First-principles data

IrPdIn₂ [#123]; DFT-r2SCAN; density of states at the Fermi level 0.38 per eV per atom